| Compound | Symmetry | Theory | Result |
|---|---|---|---|
| Ca₂Pd₂Ga | Immm, #71 | r2SCAN meta-GGA | mean Bader charge (Ca) 1.36 e; mean Bader charge (Pd) -1.24 e; mean Bader charge (Ga) -0.24 e |
| aluminum oxyfluoride | P4₁2₁2, #92 | r2SCAN meta-GGA | mean Bader charge (Al) 2.60 e; mean Bader charge (O) -1.69 e; mean Bader charge (F) -0.91 e |
| KCeVO₅ | C2/c, #15 | r2SCAN meta-GGA | mean Bader charge (K) 0.87 e; mean Bader charge (Ce) 2.43 e; mean Bader charge (V) 2.27 e; mean Bader charge (O) -1.11 e |
| ZnGa₂Al₂ | Ibam, #72 | r2SCAN meta-GGA | mean Bader charge (Zn) -0.21 e; mean Bader charge (Ga) -0.69 e; mean Bader charge (Al) 0.79 e |
| MoPt₉In₂ | P4/mmm, #123 | r2SCAN meta-GGA | mean Bader charge (Mo) 1.31 e; mean Bader charge (Pt) -0.39 e; mean Bader charge (In) 1.11 e |
| Ca3Mg2Cu7 | R-3m | r2SCAN meta-GGA | mean Bader charge (Ca) 1.31 e; mean Bader charge (Mg) 1.39 e; mean Bader charge (Cu) -0.96 e |
| ScZrFeCu | F4̄3m, #216 | r2SCAN meta-GGA | mean Bader charge (Sc) 1.44 e; mean Bader charge (Zr) 1.20 e; mean Bader charge (Fe) -1.36 e; mean Bader charge (Cu) -1.27 e |
| NaMg₃Si₄O₁₁F | C2, #5 | r2SCAN meta-GGA | mean Bader charge (Na) 0.90 e; mean Bader charge (Mg) 1.77 e; mean Bader charge (Si) 3.33 e; mean Bader charge (O) -1.69 e; mean Bader charge (F) -0.91 e |